Calculated properties

Calculations on VW (Cmmm) (+1% biaxial strain in the (001) plane) with DFT-PBE yield a volume per atom of 14.9 A^3/atom.
In the lab, V2O5 (Pmmn) shows a density of 3.357 g/cm³. Calculations on vanadium pentoxide (V2O5) (No. 12) with DFT-PBEsol yield a ρ of 3.447 g/cm³, a ⟨d_NN⟩ of 1.696 angstrom, a cell parameter a of 11.53 angstrom, a unit cell dimension b of 3.547 angstrom, a unit-cell parameter c of 4.287 angstrom and a ∠(a, c) of the conventional cell of 90.44 degrees.
Calculations on As2GaK2Na (No. 72) (under biaxial strain of -1% in the (001) plane) with PBE0@PBE yield a calculated band gap of 2.34 eV.
With PBE+U, we obtain for Cd4Co6MoO16 (No. 42) a volume per atom of 16.4 A^3/atom.
Calculations on Sm2YCdZn4 (R-3m) (-1% uniaxial strain along [0001]) with DFT (LDA) yield a density of states within about 0.2 eV of the Fermi energy of 2.423 states/eV per atom, a spin polarisation of the electronic states near the Fermi level of 76.57 %, a maximum atom-resolved spin moment of 5.447 μB, an E_strained − E_unstrained of 0.689 meV atom⁻¹ and a uniaxial stress (+ tensile, − compressive) of -1.101 GPa.
With HSE06@PBE, we obtain for CdO4SnZn (No. 74) a calculated band gap of 2.06 eV.
Calculations on Ge4IrPt3 (No. 6) with PET-OMat-S (machine-learned potential) yield a VRH shear modulus G of 54.03 GPa and an aggregate Young's modulus Y (VRH) of 144.2 GPa.
With DFT-PBEsol, we obtain for CNZr2 (No. 166) (under biaxial strain of +1% in the (0001) plane) a density of states within about 0.2 eV of the Fermi energy of 0.251 states/eV per atom, an average band velocity magnitude at E_F of 8.155 10⁵ m/s, an E_strained − E_unstrained of 3.788 meV atom⁻¹ and a mean in-plane stress σ_∥ (positive = tensile) of 5.066 GPa.
Calculations on Al2Bi5LaO12 (No. 8) with DFT-PBEsol (remark: doubtful) yield a harmonic average of the effective mass of holes over crystal directions of 1.804 m_e.
With BLYP+D3, we obtain for ordered SnBr0.5I1.5 (No. 156) (remark: without LO-TO splitting) a highest Γ-point phonon frequency of 145 cm-1.
Calculations on ordered Na0.5Li0.5Si (No. 44) (under an applied pressure of 1.5 GPa) with MACE-MPA-0 (machine-learned potential) (remark: doubtful: it relaxed to a cell whose proportions differ from the given one's by over 8%) yield a volume per atom of 22.3 A^3/atom.
Calculations on a two-dimensional structure of HfSe4V with DFT-PBEsol yield a density of states within about 0.2 eV of the Fermi energy of 0.456 states/eV per atom, a spin polarisation of the electronic states near the Fermi level of 72.95 % and a maximum atom-resolved spin moment of 1.134 μB.
With LAK, we obtain for N3Nb2Ta (No. 139) a density of states within about 0.2 eV of the Fermi energy of 0.418 states/eV per atom.
With DFT-PBE, we obtain for Al5Ta (No. 167) a density of states within about 0.4 eV of the Fermi energy of 0.279 states/eV per atom.
With SevenNet-0 (machine-learned potential), we obtain for Al2BiLaO6 (No. 123) a volume per atom of 10.9 A^3/atom.
Calculations on BiCa2NbO6 (No. 38) with MACE-MPA-0 (machine-learned potential) yield a formation energy from the elements of -2.54 eV per atom.
Calculations on ordered Hf0.5Ti0.5O2 (No. 8) ((010) biaxial strain, ε_∥ = +3%, ε_⊥ = 0) with DFT-PBE (remark: doubtful) yield a harmonic average of the effective mass of holes over crystal directions of 4.549 m_e.
Calculations on ordered SnS1.5Se0.5 (No. 156) (under biaxial strain of +1% in the (0001) plane) with r²SCAN+D3(BJ) yield a calculated band gap of 0.99 eV.
With PET-MAD-S 1.6 (machine-learned potential), we obtain for ordered Ta0.5Nb0.5P (No. 44) (under biaxial strain of -2% in the (010) plane) a volume per atom of 15.5 A^3/atom.
With DFT (r2SCAN), we obtain for O6PbSn2Sr (No. 123) an average electron effective mass of 0.26 m_e.
Calculations on ordered Mg0.375Cd0.625 (No. 156) (ε_[1-100] = +3%, uniaxial) with DFT-PBEsol yield a volume per atom of 21.3 A^3/atom.
With DFT-PBE, we obtain for GaN3ScY (No. 6) (lattice fixed to that of YScAlN3) a harmonic average of the effective mass of holes over crystal directions of 0.595 m_e.
Calculations on a two-dimensional structure of gallium(II) sulfide (GaS) with HSE06@PBE yield a calculated direct band gap of 3.417 eV.
With Tersoff (force field), we obtain for Si3Ge5 (P-43m) (+1% biaxial strain in the (001) plane, other dimensions held) (remark: without LO-TO splitting) a highest Γ-point phonon frequency of 430 cm-1.
Calculations on BaCoOS (No. 63) (under biaxial strain of -2% in the (100) plane) with WC yield a net spin moment of 0.74 μB/atom.
With PET-MAD-S 1.6 (machine-learned potential), we obtain for Ag2W3 (No. 69) (under biaxial strain of +2.4% in the (100) plane) a volume per atom of 16.9 A^3/atom.
Calculations on BaCaNb2O6 (P4/mmm) with DFT-PBE yield a volume per atom of 13.5 A^3/atom.
Calculations on Mo5W (No. 10) (uniaxially strained by -1.5% along [100], zero transverse strain) with PET-OMat-S (machine-learned potential) yield an E_strained − E_unstrained of 4.487 meV atom⁻¹ and a uniaxial stress (+ tensile, − compressive) of -6.231 GPa.
Calculations on ReSe3TeW (No. 156) with r²SCAN+rVV10 yield a formation energy from the elements of -0.27 eV per atom.
With DFT (r2SCAN), we obtain for CaO4Zn3 (No. 38) (under biaxial strain of -2% in the (010) plane) an average electron effective mass of 0.27 m_e.
Calculations on a two-dimensional structure of Se4SnTi with DFT-PBEsol (remark: doubtful) yield a density of states within about 0.2 eV of the Fermi energy of 0.216 states/eV per atom.
With HSE06@PBE, we obtain for HfMoO5 (C2/m) (-2.4% uniaxial strain along [100], other dimensions held) a calculated band gap of 3.59 eV.